First-principles data

| formula | case | functional | remark | dopant or impurity segregation energy, bulk Mo substitutional site as zero (negative if trapped) [eV] |
|---|---|---|---|---|
| Fe solute at the Σ5(210)[001] STGB in bcc Mo | substituting for Mo 1.0 Å from the boundary plane, one solute atom per 0.89 nm² | r2SCAN | this method missed its lab check | -0.33 |